First-principles data

We ran r2SCAN meta-GGA on In3 O3 Y1 in Cmc2_1, no. 36 and found that its magnetization M is 0.0 Bohr magnetons per atom.
When O5 Sr2 Y2 in Pbam, no. 55 is calculated with r2SCAN meta-GGA, the magnetization M is 0.0 Bohr magnetons per atom.
We ran r²SCANh on In2 Se3 in R3m, no. 160 and found that its magnetization M is 0.0 Bohr magnetons per atom.
When Dy2 Eu3 Si3 in I4/mcm, no. 140 is calculated with r2SCAN meta-GGA (remark: 4f moments left out; the magnetic order is undecided), the magnetization M is 2.6 Bohr magnetons per atom.
We ran r²SCAN+rVV10 on Ge2 Se4 Ta1 in P6_3/mmc, no. 194 and found that its magnetization M is 0.0 Bohr magnetons per atom.
When In1 Mg1 Rb3 Sn3 in P2_12_12_1, no. 19 is calculated with HSEsol, the magnetization M is 0.0 Bohr magnetons per atom.
When Li4Cu5O10 in C2/m is calculated with r2SCAN meta-GGA, the magnetization M is 0.0 Bohr magnetons per atom.
We ran r²SCAN+rVV10 on Mg2Ga2PN5 in P1 and found that its magnetization M is 0.0 Bohr magnetons per atom.
We ran r²SCAN+U+rVV10 on Ag2 O9 S2 V1 in Cc, no. 9 (remark: the magnetic order is undecided) and found that its magnetization M is 0.1 Bohr magnetons per atom.
When MgCdTeSe in R3m is calculated with r²SCAN+rVV10, the magnetization M is 0.0 Bohr magnetons per atom.
We ran HSE06 hybrid DFT on Al2 O7 V2 in C2/c, no. 15 (remark: the magnetic order is undecided) and found that its magnetization M is 0.2 Bohr magnetons per atom.
We ran r²SCAN+rVV10 on Fe2 S2 Se1 in P1, no. 1 (remark: the magnetic order is undecided) and found that its magnetization M is 0.0 Bohr magnetons per atom.
When Be2 Cd1 O3 in C2/c, no. 15 is calculated with r2SCAN meta-GGA, the magnetization M is 0.0 Bohr magnetons per atom.
When Ag5 Au3 Si2 in Pmma, no. 51 is calculated with r2SCAN meta-GGA, the magnetization M is 0.0 Bohr magnetons per atom.
We ran r2SCAN meta-GGA on Fe3 Mn1 O12 Y4 in P2_1/c, no. 14 and found that its magnetization M is 0.2 Bohr magnetons per atom.
We ran r²SCAN+U on Mn1 Mo1 O6 Sr2 in P2_1/c, no. 14 and found that its magnetization M is 0.0 Bohr magnetons per atom.